formula	space group	case	theory	remark	result
rock-salt MgO	-	substitutional Au impurity at the Mg site, spin magnetic moments of 1 and 2 μB in charge states +2 and +1, respectively	DD-r²SCAN	the spin is unsure	transition level above valence band (+2/+1) 2.17 eV; transition level below conduction band (+2/+1) 6.45 eV
amorphous InGaZnO4 (cooled at 3 K/ps)	-	O atom (neighbours Ga at 1.92 Å (which has 5 O), Zn at 1.97 Å (3 O), In at 2.30 Å (5 O), In at 2.37 Å (6 O); 3.67 Å from the defect) at an O vacancy (charge +2; the missing O was bonded to 1 In, 1 Ga and 1 Zn; nearest metals Zn at 2.3 Å, Zn at 2.8 Å, Ga at 3.0 Å, Ga at 3.0 Å and In at 3.2 Å), 1 eV broadening, energy scale calibrated to ZnO's measured peak	r²SCAN with a full core hole	not checked against measurements; a learned potential made the glass	peak cross-section of the O K-edge absorption (1st of 3 peaks) 1.60 Mb; peak cross-section of the O K-edge absorption (2nd of 3 peaks) 0.75 Mb; peak cross-section of the O K-edge absorption (3rd of 3 peaks) 0.38 Mb
reaction CO2* → CO* + O* on Ir(211) precovered with 7.3 CO per nm²	-	surface cell area 1.09 nm²	optB88-vdW//rev-vdW-DF2	the same calculation in rev-vdW-DF2 missed its lab check on clean surfaces' barriers; the layer has a lower arrangement that the search missed; the barrier may be too high, as the path starts above the reactants' lowest state; counts from the reactant's rearranged layer	energy of the transition state relative to the gas-phase reactant 0.52 eV; energy of the transition state less that on the clean surface, both relative to the gas 0.74 eV
zinc-blende GaSb	F-43m	Be–Te complex (Be_Ga–Te_Sb), lowest formation energy configuration for each q	DD-r²SCAN	not checked against measurements	isotropic principal value of the elastic dipole (positive if it expands the crystal) (charge 0) -3.9 eV